{"formula": "elementary step RhH(PF₃)* → Rh(PF₃)* + H* at the Al/Rh-terminated (110) surface of RhAl", "xc": "rev-vdW-DF2", "Rh–H distance in the transition state, breaking bond [Å]": 2.58, "imaginary frequency of the transition state (magnitude, rigid slab) [cm⁻¹]": 241, "net QTAIM charge on the adsorbate in the transition state [e]": -1.13, "zero-point energy correction to the forward activation energy [eV]": -0.07}